Computed values

crystal	symmetry	experimental value	method	remark	result
ZrAs2	I4/mmm	-	r2SCAN	-	computed electronic band gap 0.00 eV
Mg2TaN3	C2/m	-	DD-RSH-CAM with spin-orbit coupling	-	computed DD-RSH-CAM Eg(min. direct) − Eg(fundamental) 0.43 eV
hexagonal Au₃Sc₂InO₆	#193	-	an independent-particle absorption spectrum (r²SCAN+rVV10, shifted to HSE06's gap)	-	Δn at 589 nm 0.342; n(589 nm) 2.58; computed optical absorption edge minus bandgap 0.60 eV
K2MgTa2O7	R-3m	-	r2SCAN	-	energy separation to the next band at the valence band maximum 0.31 eV; minimum CB to CB+1 separation ΔE_min around the CBM 1.38 eV; minimum VB1–VB2 splitting over states near the VBM 0.14 eV
LiGaAl	Cmmm	-	r2SCAN	-	mean atomic volume 15.7 Å³/atom
tetragonal Mo₃Si₄	#139	-	r2SCAN	-	mean atomic volume 13.7 Å³/atom
matlockite lead chlorofluoride	-	refractive index = 2.1 (matlockite, at 589 nm)	r²SCAN, of the electrons alone	-	birefringence Δn 0.123; refractive index 2.083
orthorhombic NaSnAs	#29	-	r2SCAN	-	E_form -0.33 eV per atom
triclinic WRe₂Se₄	#2	-	r²SCAN, of the electrons alone, at long wavelengths	-	refractive index 3.364; birefringence Δn 0.203
tetragonal Ti₂NiH₂	#139	-	r2SCAN	-	highest Γ-point phonon frequency without LO–TO splitting 1320 cm⁻¹; minimum optical vibrational frequency 173 cm⁻¹; ν(H) for oscillation in unison with its own images 1234 cm⁻¹
orthorhombic Th₂Pd₃Ge₄	#63	-	PBEsol	-	mean linear thermal expansion coefficient at 300 K (full QHA, PBEsol) 13.4 ×10⁻⁶ K⁻¹; proportion of the expansion from γ > 0 modes offset by γ < 0 modes at 300 K in PBEsol 0.0 %
rhombohedral yttrium iodide (YI₃)	#148	-	r²SCAN+rVV10	-	static dielectric constant κ 6.7
rhombohedral barium perrhenate (BaRe₂O₈)	#148	BaRe2O8 (phase not stated): density = 5.91 g/cm³	r2SCAN	-	mass density 4.01 g/cc; decomposition energy ΔEd (compound minus competing phases) 14 meV per atom; cohesive energy per atom 5.81 eV per atom
K2SiTe3	P-1	-	r²SCAN+rVV10	-	mass density 3.67 g/cc; decomposition energy ΔEd (compound minus competing phases) 11 meV per atom; cohesive energy per atom 3.14 eV per atom
tetragonal Na₂CaTiO₄	#121	-	r2SCAN	-	magnetic moment per atom 0.00 μ_B/atom
Hg2SnF6	P-1	-	r²SCAN+rVV10	-	mass density 7.33 g/cc; cohesive energy per atom 3.30 eV per atom
rhombohedral tin monosulfide (SnS)	#146	SnS (orthorhombic, Pnma): smallest direct gap = 1.3 eV (approximate)	r2SCAN	-	computed smallest direct band-gap energy Eg,dir 1.95 eV
monoclinic ordered Zr₀.₅Ti₀.₅S₃	#6	-	HSE06+D3	-	mean atomic volume 18.6 Å³/atom
hexagonal CaGa₂P₂	#194	-	HSE06	-	computed smallest direct band-gap energy Eg,dir 1.58 eV
ScMg3Pt4	Im-3m	-	r²SCAN, for the best-conducting or the mean polarisation	above a zero of ε1 at 3.77 eV that is too damped to count	lowest plasmon energy (best-conducting or mean polarization) 13.91 eV
tetragonal RuOsGe₃	#116	-	HSE06	-	computed smallest direct band-gap energy Eg,dir 0.99 eV; computed band-gap energy (incl. SOC) 0.99 eV
triclinic BiCuW₂O₈	#2	-	HSE06	-	magnetic moment per atom 0.00 μ_B/atom
Sr2Pt2Cd	Immm	-	r²SCAN, from the optical spectrum	-	plasma frequency ωp of the free electrons 4.66 eV
orthorhombic NaTmTi₂O₆	#31	-	r²SCAN, of the electrons alone, at long wavelengths	-	birefringence Δn 0.103; refractive index 2.349
orthorhombic Pd₃Pt₅P	#63	-	r2SCAN	-	flat-surface solar absorptance 29 %; negative of the ratio of the real to the imaginary part of the permittivity at 633 nm 0.65; power reflection coefficient at 633 nm 69 %; visible light transmittance of a film 10 nm thick 21 %; reflectivity difference ΔR between polarisations at λ = 633 nm 9 points; middle principal plasma frequency normalised by the highest 0.92
ThPdIn	P-62m	-	r²SCAN+rVV10	-	magnetic moment per atom 0.00 μ_B/atom
tetragonal BaAl₂Te₄	#125	-	HSE06	-	computed electronic band gap 2.26 eV
laurionite-type lead hydroxyiodide	-	-	HSE06	-	computed electronic band gap 3.68 eV
rhombohedral RbLaO₂	#166	-	r2SCAN	-	static dielectric constant κ 19.4
tetragonal LaNiSi₃	#107	-	r2SCAN	-	mass density 5.52 g/cc; decomposition energy ΔEd (compound minus competing phases) 1 meV per atom; cohesive energy per atom 5.18 eV per atom; DOS at the Fermi level 0.21 per eV per atom
orthorhombic K₂TiGeSe₄	#70	-	r²SCAN+rVV10	-	mass density 3.40 g/cc; cohesive energy per atom 3.77 eV per atom
orthorhombic Cs₂CaTe₂	#72	-	r²SCAN+rVV10	-	pressure coefficient of the mean refractive index 33.52 10⁻³ per GPa; maximum acousto-optic figure of merit M2 for longitudinal waves 41.9 10⁻¹⁵ s³/kg; largest Brillouin scattering figure of merit n⁷p²/ρv 387.5 10⁻⁹ m² s/kg